According to WC, CdSnSe2 (space group P-4m2) has a formation enthalpy of -0.29 eV/atom.

According to DFT-r2SCAN, ordered RuGe₀.₅Si₀.₅ (space group P4/mmm, no. 123) has a formation enthalpy of -0.42 eV/atom.

At the LAK level, A15 V3Si (space group Pm-3n) (remark: doubtful: it includes the strain energy of another functional's geometry) shows a formation enthalpy of -0.46 eV/atom. Measurements on it find a formation enthalpy of -36.9 kcal/mol, or -0.4 eV/atom (298 K).

At the DFT-PBEsol level, ordered Mg₀.₂₅Zn₀.₇₅Se (space group I4̄2m, no. 121) shows a formation enthalpy of -0.79 eV/atom.

At the AM05 level, Sn₃Se₂Te (space group P3̄m1, no. 164) (remark: doubtful: it includes the strain energy of another functional's geometry) shows a formation enthalpy of -0.40 eV/atom.

According to DFT-PBEsol, Ru₂Nb₄CN (space group P3̄m1, no. 164) has a formation enthalpy of -0.50 eV/atom.

According to SCAN, InNaSe₂ (space group I4/mcm, no. 140) (remark: doubtful: it includes the strain energy of another functional's geometry) has a formation enthalpy of -0.93 eV/atom.

At the PET-MAD-S 1.6 (machine-learned potential) level, SnAg₂Cu (space group Fm3̄m, no. 225) shows a formation enthalpy of 0.16 eV/atom.

According to DFT (LDA), ordered Cs₀.₂₅Rb₀.₇₅F (space group Pm3̄m, no. 221) has a formation enthalpy of -2.87 eV/atom.

According to DFT-PBEsol, Mo2NP (space group P-6m2) has a formation enthalpy of -0.52 eV/atom.

According to MACE-MPA-0 (machine-learned potential), ThCr2Si2-type Cu₂BaS₂ has a formation enthalpy of -0.91 eV/atom.

According to PW91, TiMoC (space group I-4m2) has a formation enthalpy of -0.44 eV/atom.

At the DFT-PBE level, TaMo5Pt2 (space group P-4m2) (remark: doubtful: it includes the strain energy of another functional's geometry) shows a formation enthalpy of -0.18 eV/atom.

At the DFT-r2SCAN level, Sn₂Ni₃P₂ (space group R3̄m, no. 166) shows a formation enthalpy of -0.22 eV/atom.

According to PBEsol+D3, Ca₂AsI (space group R3̄m, no. 166) has a formation enthalpy of -1.73 eV/atom.

At the DFT-r2SCAN level, AuLuGe (space group P6₃mc, no. 186) shows a formation enthalpy of -0.83 eV/atom.

According to WC, 1T-lithium titanium disulfide has a formation enthalpy of -1.67 eV/atom.

At the MACE-MPA-0 (machine-learned potential) level, TiPdSi (space group P4/nmm) shows a formation enthalpy of -0.44 eV/atom.

At the DFT-PBE level, NbTiCN (space group P4/mmm, no. 123) shows a formation enthalpy of -1.08 eV/atom.

According to DFT (LDA), AgLi₂Ge (space group F4̄3m, no. 216) has a formation enthalpy of -0.38 eV/atom.

At the DFT-PBEsol level, Zn₂CaSb₂ (space group P3̄m1, no. 164) shows a formation enthalpy of -0.43 eV/atom.

At the DFT-PBEsol level, Sn₂AuAg (space group P3̄m1, no. 164) shows a formation enthalpy of -0.13 eV/atom.

At the PET-OMAD-S (machine-learned potential) level, TiWC (space group I4̄m2, no. 119) shows a formation enthalpy of -0.41 eV/atom.

At the DFT-PBEsol level, IrRhPt2 (space group P3m1) shows a formation enthalpy of 0.03 eV/atom.